First-principles data

- NiCoF6 (space group R-3): DFT-HSE06 theoretical minimum direct band gap 2.88 eV, density ρ 4.20 g/cc